DFT results

| formula | space group | theory | remark | magnetic moment per atom [μ_B/atom] |
|---|---|---|---|---|
| Ti₂GeO₆ | I4₁/amd, #141 | r²SCAN+rVV10 | - | 0.00 |
| NaBO₂ | I4̄2d, #122 | hybrid DFT (HSE06) | - | 0.00 |
| Pm₂Si₂O₇ | P2₁/c, #14 | DFT (r2SCAN) | 4f moments left out | 0.00 |
| Ga₅Se₈ | F4̄3m, #216 | r²SCAN+rVV10 | - | 0.00 |
| LiC₆ | R3̄m, #166 | DFT (r2SCAN) | - | 0.00 |
| TbPdSn | Pnma, #62 | DFT (r2SCAN) | 4f moments left out | 0.00 |
| Ca₂Sb | I4/mmm, #139 | DFT (r2SCAN) | - | 0.00 |
| ZnTe | Cmcm, #63 | r²SCAN+rVV10 | - | 0.00 |